First-principles data

crystal, space group, method, remark, formation energy [eV per atom]
Cu1 F4 Sc1, "R-3m, #166", PW91, doubtful: it includes the strain energy of another functional's geometry, -2.82